(110) surface of silicon with every outermost atom terminated by a single hydrogen atom, etch step F2(g) → F (on the site's neighbour Si) + F (on the site's own Si), with the surface's Si-Si parted (the first reaction of F2 near the Si-Si back bond of (*Si)(*SiH)SiF2; once the site has reacted with 1 HF), simulation box with 1.25 nm² in-plane area
functional: HSE06-D3(BJ)//r²SCAN+rVV10 with a CCSD(T) cluster correction
remark: r2SCAN+rVV10 missed its lab check on barriers; another bond may react more easily; its electronic state is in doubt; the saddle may be that of another motion
activation energy from the adsorbed state: 0.01 eV
transition-state energy relative to the separated reactants: -0.06 eV
back-reaction barrier: 7.60 eV
overall Ea (max. rise from any state to a later state): 0.01 eV

threefold-coordinated Si atom bonded to two Si and one O, close to the HfSiO4/Si(001) interface, 0.7 Å into the Si from interface 1, the upper (001) face of Si against HfSiO4, total charge 0, reaction: among the atoms of Si• + HCl, a step that breaks O-Hf and O-H and forms Si-H and Si-Cl
functional: r2SCAN
remark: one path at one site in one model; a more direct path may be much lower; the start was held apart, and is no minimum; only H's modes are counted; not checked against measurements
ZPE correction to the forward barrier (H): -0.158 eV
zero-point energy correction to the forward activation energy, with deuterium: -0.112 eV
ZPE correction to the reverse activation energy (H): -0.080 eV
zero-point energy correction to the reverse barrier for deuterium: -0.056 eV
change in reaction energy due to zero-point energy, for hydrogen: -0.078 eV
zero-point vibrational energy (ZPVE) correction to the energy of reaction, deuterium case: -0.055 eV

hydroxylated rutile-phase SnO2(110) with 4.7 on-top OH and 4.7 bridging OH per square nanometre, surface Sn atom (bonded to 5 O, and to O of the adsorbate; 2.0 Å below the adsorbate-free surface's top heavy atom) beside the adsorbed product of the step OH* + MeSO3H → O3SMe* + H2O, adsorbed at an areal density of 0.78/nm²
functional: PBEsol ΔSCF on r²SCAN+rVV10 geometries
remark: its lab check passed, but had no case like this; its calibration, in a metal, may not carry over; the product may have lower forms
Sn 3d5/2 core-level binding energy (CLBE, from the surface's pre-adsorption vacuum level, aligned to one measured peak): 492.09 eV

alpha-quartz SiO2 (space group P3221), Hf on Si's site next to N on O's site, charge +1, spin 1, about C1 symmetry, nucleus: Si with 3 O at 1.59 to 1.60 Å and 1 N at 1.81 Å, 1.81 Å from the atom with the most spin
functional: HSE06
net spin within the atom's Voronoi cell: 0.010 electrons
s-orbital spin population in the atom's PAW sphere: -0.007 electrons
l = 1 component of the spin population in the atom's PAW sphere: -0.011 electrons
integrated d spin density inside the atomic PAW sphere: 0.008 electrons

orthorhombic (Pca2_1) HfO2(111) ferroelectric capacitor with Ru(0001) electrodes at zero bias, 6 cation planes thick, hcp Ru strained to fit the film, abrupt single-domain model, polarization counted from cubic fluorite, with 1/2 H added for each outermost cation at its top interface
functional: PBEsol on r²SCAN+rVV10 geometries
remark: not checked against measurements; such voltages were far off in lab checks, mostly with the wrong sign
Vbi at D = 0 (top electron barrier minus bottom): 0.01 V

cubic Al3InAs4 (space group P-43m), interstitial Ti, alloy with an ordered atomic arrangement
functional: HSE06
remark: a lower state may be missing; this method missed its lab check on levels
no-phonon line energy for electron trapping by the defect in charge state +2: 1.37 eV
relaxation energy for electron capture in charge state +2: 0.15 eV
mean phonon energy ħω for electron capture at q = +2: 32 meV
Huang–Rhys factor (lower bound) for electron capture in the +2 charge state: 4.9
classical electron capture barrier for charge state +2: 2.37 eV
emission peak energy for radiative electron capture in charge state +2: 1.21 eV

reaction Ni(CH2CHCH2)Cp(g) + 3 SiH3N(CH3)2(g) → NiSi2(s) + CpH(g) + SiH3CH2CHCH2(g) + 3 HN(CH3)2(g) + H2(g)
functional: optB88-vdW//rev-vdW-DF2
remark: this method missed its lab check, putting depositions too far uphill
reaction energy from total electronic energies: -1.03 eV
ΔG at 200 °C with each gas at 1 bar: -2.01 eV
ΔG at 300 °C with each gas at 1 bar: -2.26 eV
ΔG at 400 °C with each gas at 1 bar: -2.50 eV

bare (111)-oriented rhodium surface, C atom (in C5H5; bonded to H and 2 C, and to Rh of the surface; one of 5 alike) of reacted RuCp2 (split into C5H5Ru (on Rh) and C5H5 (on Rh)), adsorbed at an areal density of 1.01/nm²
functional: PBEsol ΔSCF on r²SCAN+rVV10 geometries
remark: not checked against measurements; other products may be lower
work-function-corrected C 1s BE shift (adsorbate-free surface Φ added) relative to C bonded to H, 2 C and Ru in gas-phase Ru(C5H5)2: -0.65 eV

ZnTe (space group F-43m), Sn on Te's site, charge -2, no free-carrier scattering, 1e20 defects/cm³
functional: PBEsol (partly with r²SCAN force constants) + T-matrix and Boltzmann transport
remark: the same calculation in r2SCAN missed its lab check on dopants that give free carriers; the defect's scattering is probably a little low; the change in the bonds probably reaches beyond the atoms calculated
average inverse relaxation time for phonon-defect scattering at 0.5 THz (force-constant change ΔK only): 0.10 ns⁻¹
average inverse relaxation time for phonon-defect scattering at 1 THz (force-constant change ΔK only): 5.9 ns⁻¹
average inverse relaxation time for phonon-defect scattering at 1.5 THz (force-constant change ΔK only): 87 ns⁻¹
average inverse relaxation time for phonon-defect scattering at 2 THz (force-constant change ΔK only): 55 ns⁻¹

gaseous C6H5Br, name: bromobenzene
functional: binary-encounter-Bethe (BEB) theory on G0W0 levels//ωB97X-D3(BJ)
remark: this method missed its lab check
maximum total ionisation cross section by electron impact: 17.9 Å²

clean p(2×2)-reconstructed Si0.5Ge0.5(100) surface with asymmetric dimers, surface Ge atom (bonded to Si and 2 Ge, and to Mo of the adsorbate; 0.5 Å below the adsorbate-free surface's top heavy atom) beside intact adsorbed MoO2Cl2, adsorbed at an areal density of 0.82/nm²
functional: PBEsol ΔSCF on r²SCAN+rVV10 geometries
remark: its lab check passed, but had no case like this; one random arrangement of the alloy; a 3p hole stands in for the 3d one; at best metastable, as a reacted form is lower
Ge 3d5/2 core-level binding energy (CLBE, from the surface's pre-adsorption vacuum level, aligned to one measured peak): 33.85 eV
ΔBE(Ge 3d5/2) vs. the substrate peak: -0.08 eV

(001)-oriented polar orthorhombic Hf0.5Zr0.5O2 (space group Pca2_1) between short-circuited tantalum-terminated TaN(111) electrodes, 10 cation planes, ordered alloy model, TaN in the rock-salt structure strained to fit the film, abrupt interfaces with a single polar domain, P counted from cubic fluorite, plane numbering from the interface the polarization is directed away from
functional: r²SCAN+rVV10
remark: not checked against measurements; an electrode reconstructed
g(EF) for cation layer 1: 0.25 per eV per cation
g(EF) for cation layer 2: 0.013 per eV per cation
g(EF) for cation layer 3: 0.0012 per eV per cation
g(EF) for cation layer 4: 0.00012 per eV per cation
g(EF) for cation layer 5: 9e-06 per eV per cation
g(EF) for cation layer 6: 4.1e-06 per eV per cation

ZrSiO4 (space group I41/amd), F on O's site next to P on Si's site, charge +1, spin 1/2, about Cs symmetry, nucleus: Si with 4 O at 1.63 to 1.65 Å, 2.72 Å from the atom with the most spin
functional: r²SCAN on HSE06 geometries
remark: this charge is never the stable one
net spin within the atom's Voronoi cell: 0.019 electrons

the reaction CH3CH(CH3)OH* → CH3CH(CH3)O* + H* on Ir(111) precovered with 2.9 CH2CHCH2 per nm², 1.03 nm² cell
functional: rev-vdW-DF2
remark: this method missed its lab check on clean surfaces' barriers
transition-state energy relative to that on the clean surface, both referenced to the gas phase: 0.10 eV

HfZrO4 (space group Pc), S on O's site, polar orthorhombic phase, Hf and Zr in alternate (001) planes, charge +3, spin 1/2, on the O site with 2 Hf and 1 Zr at a mean 2.11 Å, about C1 symmetry, nucleus: Hf with 6 O at 1.97 to 2.31 Å and 1 S at 2.51 Å, 2.51 Å from the atom with the most spin
functional: DD-PBE0 on HSE06 geometries
remark: this charge is never the stable one
net spin within the atom's Voronoi cell: 0.090 electrons

Si dangling bond (backed by two Si and one Ge) with N in place of the Si near the interface of SiO2 on Si0.5Ge0.5(001) strained to Si, located in Si0.5Ge0.5, interface 2 at a distance of 0.8 Å
functional: TASK
remark: one site in one model; one charge is only metastable; the same calculation in HSE06 missed its lab check
ε(0/-1) − E_VBM, Si0.5Ge0.5: 0.82 eV